First-principles data

DLPNO-CCSD(T)/CBS//B3LYP-D4 plus ωB97M-V/SMD solvation predicts that Si–O bond cleavage in Si(OH)3-OSiH3 (SiO2 cluster model) by HF with HCl in aqueous solution (3 further explicit waters, etchant at 1 mol/L, its parts already together, associative path) (remark: this method missed its lab check; in ωB97M-V/SMD it lies below a neighboring minimum, so is no barrier from that side) has a ΔG(TS3, Si–O cleavage) vs. separated reactants at 25 °C of 31.2 kJ/mol.

HSE06 on r2SCAN geometries predicts that an O atom (bonded to 4 In; to 3 In without the defect; 2.57 Å from the defect) at interstitial H (charge -1; as H on metal; nearest metals In at 1.9 Å, In at 2.3 Å, In at 2.9 Å, Ga at 3.1 Å and Ga at 3.4 Å) in amorphous mixed oxide of indium, gallium and zinc in the atomic proportions 10:1:1 (remark: such values missed their lab check; a learned potential made the glass; usually not the lowest form at this charge; the sign means little, as η is near 1) has an electric quadrupole coupling constant C_Q of the O-17 nucleus of -1.39 MHz.

ωB97M-V without VV10//ωB97X-D3(BJ) gives gaseous MoH2F2 (name: difluorodihydridomolybdenum) (remark: not checked against measurements; a ground state's spin is unsure) a mean electronic polarisability at zero frequency of 6.22 Å³.

rev-vdW-DF2 predicts that the reaction Hdmap* → dmap* + H* on Ni/Si-terminated NiSi(111) (Hdmap: 1-dimethylamino-2-propanol, dmap: 1-dimethylamino-2-propoxide) (remark: this method missed its lab check) has an activation barrier relative to the adsorbed reactant of 0.38 eV and a transition-state energy referenced to the vapour-phase reactant of -0.94 eV.

r2SCAN+rVV10 on rev-vdW-DF2 geometries predicts that an ordered monolayer of the sulfonic acid C18H38O3S (R-SO3H → RSO3* + ½ H2, R = octadecyl) on pristine (110) facet of Mo (4.77 molecules per nm², 1 per cell) (remark: this kind of calculation missed its lab check; such changes were mostly too negative) has a Φ_coated − Φ_uncoated of -3.15 eV.

r2SCAN+rVV10 predicts that a substrate-free ultrathin film of anatase-type TiO2 (parent space group I41/amd, (001) orientation, 6 cation layers) (2×2 cell, with 1 H2O taken up on each face per 57 Å² cell) (remark: not checked against measurements) has a σ_surf along the 7.55 Å cell vector (tension-positive convention) of 0.06 N/m, a τ⊥ (surface stress normal to the 7.55 Å cell edge, tension positive) of 2.16 N/m and a magnitude of the surface shear stress along the 7.55 Å cell edge of 0.00 N/m.

HSE06 predicts that an adatom of Na on free-standing monolayer 1T-PtSe2 (remark: depends on the cell's size; a hybrid suits the metal reservoir poorly; not checked against measurements) has an E_f(q = 0), μ_Na = μ(bcc Na) of -0.43 eV.

transition-state theory on rev-vdW-DF2//r2SCAN+rVV10 gives the reaction O-[C4H12NSi]* + Ru(EtCp)2 → O-Ru(EtCp)* + [C4H12NSi]EtCp (Ru(EtCp)2 = bis(ethylcyclopentadienyl)ruthenium) at a full inhibitor layer of bis(dimethylamino)dimethylsilane (bound by SiMe2(NMe2)2 + H* → SiC4H12N* + C2H7N; 2.0 per nm²) on OH- and NH-terminated β-Si3N4(0001) (6.0 OH/nm², 6.0 NH/nm²) (1.50 nm² cell, gas at 10 Pa) (remark: not checked against measurements; from a constrained structure, not a true saddle; the final products' energy is unknown; the slab has a lower form; with estimated vibrations) a log₁₀ of the net reaction rate per surface site (s⁻¹) at 150 °C, side reactions ignored of -94.2, a log₁₀ of the net reaction rate per surface site (s⁻¹) at 250 °C, side reactions ignored of -76.5 and a log₁₀ of the net reaction rate per surface site (s⁻¹) at 350 °C, side reactions ignored of -64.4.

r2SCAN-D4//PBE0-D3(BJ) gives the gas-phase reaction SiH2(PMe3) → SiH2 + PMe3 (remark: not checked against measurements) a bond-breaking enthalpy at 298 K of 189.8 kJ/mol.

HISS predicts that As on Si's site next to interstitial H in alpha-quartz SiO2 (P3221) (net spin 0 μB at charge 0 and 1 μB at charge -1) (remark: it has rearranged away from the named sites; one charge is never the lowest (negative U); this method missed its lab check) has an acceptor ionization energy (0/−) of 7.97 eV and a (0/−) thermodynamic transition level below the conduction band edge of 1.00 eV.

PBEsol + transition-state theory with r2SCAN vibrations predicts that V_Re in Al6Re (Cmcm) (remark: the same calculation in r2SCAN missed its lab check on diffusion in compounds; a lower path may exist; may not be converged with the cell's size) has a lg D of the migrating defect in the [001] direction (c axis), D in cm² s⁻¹, 300 °C of -36.9.

HSE06 on r2SCAN geometries gives an O atom (neighbours Ga at 1.86 Å (which has 3 O), Zn at 2.08 Å (4 O), In at 2.29 Å (6 O), In at 2.47 Å (6 O); 2.44 Å from the defect) at an O vacancy holding one H (charge +1; as H on metal; the missing O was bonded to 1 In and 3 Ga; nearest metals Ga at 1.6 Å, Ga at 2.3 Å, In at 2.4 Å, Ga at 2.5 Å and Ga at 3.1 Å) in amorphous mixed oxide of indium, gallium and zinc in the atomic proportions 1:3:2 (remark: such values missed their lab check; a learned potential made the glass) an electric quadrupole coupling constant C_Q of the O-17 nucleus of -1.38 MHz and a ηQ of 0.69.

HSE06 on r2SCAN geometries predicts that a Zn atom (bonded to 3 O; to 4 O without the defect; 3.19 Å from the defect) at an O vacancy (charge +2; the missing O was bonded to 1 In, 1 Ga and 1 Zn; nearest metals Zn at 2.4 Å, Ga at 2.7 Å, In at 2.8 Å, Zn at 3.2 Å and Zn at 3.3 Å) in amorphous mixed oxide of indium, gallium and zinc in the atomic proportions 5:1:6 (remark: such values missed their lab check; a learned potential made the glass) has a ⁶⁷Zn quadrupolar coupling constant C_Q of 57.2 MHz.

RPBE//rev-vdW-DF2 predicts that the reaction Ir(CH2CHCHCH2)Cp(g) + N2H4(g) → Ir(s) + 9/2 C2H2(g) + 3 H2(g) + N2(g) (remark: this method missed its lab check, putting depositions too far uphill) has a ΔEel for the reaction of 7.79 eV, a reaction Gibbs energy at 200 °C with all gaseous species at partial pressures of 1 bar of 2.07 eV, a reaction Gibbs energy at 300 °C with all gaseous species at partial pressures of 1 bar of 1.10 eV and a reaction Gibbs energy at 400 °C with all gaseous species at partial pressures of 1 bar of 0.11 eV.

r2SCAN predicts that an O atom (bonded to 2 Ga and 1 Zn at 1.83 to 2.00 Å) in reduced-density amorphous InGaZnO4 (ρ = 5.53 g cm⁻³) (defect-free, quenched sample 8) (remark: such values missed their lab check; a learned potential made the glass) has an electric quadrupole coupling constant C_Q of the O-17 nucleus of 5.34 MHz and a ηQ of 0.38.

PBE0-D3(BJ) predicts that the gas-phase reaction TaCl2(OiPr)3 → TaCl(OiPr)3 + Cl has an initial-state Ta-Cl bond length for the ligand that is lost of 2.426 Å, a total Wiberg-Mayer bond order to the leaving ligand of 0.68, a k_rel (relaxed force constant) of the bond undergoing dissociation of 142 N/m, a net charge on the dissociating ligand in the undissociated reactant from Bader analysis of -0.66 e and an electronic dissociation energy with fragments kept at their geometries in the reactant of 530 kJ/mol.

HSE06-D3(BJ)//r2SCAN+rVV10 predicts that GeH4 adsorbed on H-terminated Si0.5Ge0.5(100)-(2×1) (one H per dimer atom) (1.22 nm² cell) (remark: not checked against measurements; one random arrangement of the alloy) has an adsorption energy of the intact molecule, negative when bound of -0.32 eV.

DD-PBE0 on HSE06 geometries gives N_O–N_O in B4 ZnO (charge -1, spin 1/2, about Cs symmetry, nucleus: Zn with 2 N at 1.95 to 1.96 Å and 2 O at 2.01 Å, 1.95 Å from the atom with the most spin) a ⁶⁷Zn quadrupolar coupling constant CQ of 4.15 MHz and a Voronoi atomic spin population ρ of 0.056 electrons.

scalar-relativistic r2SCAN gives the isolated neutral Co–Mo diatomic system (lowest electronic state found, the interaction energy over the bare nuclei's repulsion) (remark: not checked against measurements; r2SCAN's free Co atom has a configuration that isn't the lowest in CCSD(T)) a ratio of the interatomic potential to the unscreened nuclear Coulomb repulsion at 0.9 Å of 0.00943, a ratio of the interatomic potential to the unscreened nuclear Coulomb repulsion at 1 Å of 0.00617, a ratio of the interatomic potential to the unscreened nuclear Coulomb repulsion at 1.1 Å of 0.00400, a ratio of the interatomic potential to the unscreened nuclear Coulomb repulsion at 1.2 Å of 0.00252, a ratio of the interatomic potential to the unscreened nuclear Coulomb repulsion at 1.3 Å of 0.00153 and a ratio of the interatomic potential to the unscreened nuclear Coulomb repulsion at 1.4 Å of 0.000886.

PBE0-D3(BJ)//ωB97X-D3(BJ) predicts that the gas-phase dissociative electron attachment e⁻ + NMe3 → CH2NMe2 + H⁻ (parent molecule: trimethylamine) (remark: not checked against measurements) has a 0 K thermochemical limit for the reaction of 3.14 eV.

HSE06+rVV10 on r2SCAN+rVV10 geometries gives single Ta atom on freestanding 1H-phase WSe2 monolayer with both Se atoms removed from each of two neighbouring columns (remark: the same calculation in r2SCAN+rVV10 missed its lab check) a binding strength at the deepest site, measured from the isolated atom (positive if bound) of 7.41 eV, a saddle-point energy for permeation relative to the free atom of -6.11 eV, an energy of the most strongly bound site measured from the adatom state on the pristine sheet of -5.56 eV and a relative energy of the pass-through transition state (zero: adatom on pristine sheet) of -4.26 eV.

HSE06 predicts that (Mg, Hf)-codoped w-GaN with Mg on 8.33% and Hf on 8.33% of cation sites (stress-free, one quasi-random Ga40Mg4Hf4N48 cell) (remark: not checked against measurements) has a piezoelectric coupling coefficient kt^2 of 4.3 %.

PBEsol predicts that ZrO2 (Pca2₁) ((101) film at -2% biaxial strain, single domain, axis 1 the long one and 3 along the polarization as counted from fluorite) (remark: not checked against measurements) has a stiffness coefficient C11 of 405 GPa, a stiffness coefficient C22 of 363 GPa, a stiffness coefficient C33 of 362 GPa, a stiffness coefficient C23 of 129 GPa, a stiffness coefficient C13 of 128 GPa and a stiffness coefficient C12 of 176 GPa.

ωB97X-D3(BJ) predicts that gaseous c-C5F8⁻ (doublet, anion of: octafluorocyclopentene) has a zero-point energy correction of 1.374 eV.

HSE06 on r2SCAN geometries gives a Ga atom (neighbours O at 1.82, 1.85, 1.86 and 1.89 Å; nearest metal Ga at 3.09 Å; 4.36 Å from the defect) at an O vacancy (charge +1; the missing O was bonded to 3 Ga; nearest metals Ga at 1.8 Å, Ga at 2.2 Å, Ga at 2.2 Å, Ga at 2.7 Å and Ga at 3.4 Å) in amorphous In-Ga oxide (In:Ga = 1:5) (remark: a learned potential made the glass; this form is never the stable one in HSE06) a s-orbital spin population in the atom's PAW sphere of 0.005 electrons, an atomic p spin population (PAW sphere) of 0.004 electrons and a d component of the site-projected spin magnetisation (PAW sphere) of 0.001 electrons.

r2SCAN predicts that Rh_i in diamond cubic Si (net spin 1 μB at charge 0 and 0 μB at charge -1) (remark: such energies were too low in their lab check) has a vertical transition energy for radiative electron capture, initial charge state 0 of 0.40 eV, an E_abs for electron photoemission to the conduction band from q = -1 (vertical) of 0.56 eV, a vertical transition energy for radiative hole capture, initial charge state -1 of 0.22 eV and a Franck-Condon photoionization energy for hole release from charge 0 of 0.38 eV.

CCSD(T)//ωB97X-D3(BJ) predicts that the gas-phase dissociative electron attachment e⁻ + SeH(vinyl) → Se(vinyl)⁻ + H (remark: not checked against measurements) has a 0 K thermochemical limit for the reaction of 1.03 eV.

r2SCAN+rVV10 predicts that a gain peak (mostly the O-H stretch of OH bonded to two Al and Hf) in the infrared difference spectrum (after less before, reacting groups only, field normal to the surface, 20 cm-1 line width) of the step O-H* + Hf(OMe)4 → O-Hf(OMe)3* + MeOH on hydroxylated α-Al2O3(0001) surface with 15.3 bridging OH groups per nm² (1.4 nm² cell) (remark: such values missed their lab check in r2SCAN+rVV10; the product may have lower forms) has a harm. freq. of 3710 1/cm.

transition-state theory on ωB97M(2)//PBE0-D3(BJ) predicts that the gas-phase reaction SiH2(NMe2)2 → SiH3(NMe2) + MeN=CH2 (remark: not checked against measurements) has a log10 of the high-pressure-limit rate constant in s⁻¹ at 200 °C of -20.3, a log10 of the high-pressure-limit rate constant in s⁻¹ at 300 °C of -14.4 and a log10 of the high-pressure-limit rate constant in s⁻¹ at 400 °C of -10.3.

PBEsol predicts that a rutile cell of 16 TiO2 formula units in which zirconium replaces 1 of the titanium atoms (stress-free, space group Fmm2, the ideal rutile cell's axes a ≤ b) (remark: not checked against measurements) has a lattice constant a of 4.609 Å, a unit-cell edge length b of 4.609 Å, a c-axis lattice constant of 2.962 Å, a Vf.u. of 31.45 Å³ and a largest absolute difference between a cell angle and 90° of 0.2 °.

ωB97M-V//ωB97X-D3(BJ) predicts that the gas-phase dissociative electron attachment e⁻ + SnH(NMe2)2 → SnH(NMe2)⁻ + NMe2 (remark: not checked against measurements) has a 0 K thermochemical limit for the reaction of 0.37 eV.

scalar-relativistic MP2 gives an isolated pair of neutral F and Cs atoms (lowest electronic state found, relative to the separate atoms) (remark: not checked against measurements) an energy relative to the separated atoms at R = 1.8 Å of -3.031 eV and an energy relative to the separated atoms at R = 2 Å of -4.739 eV.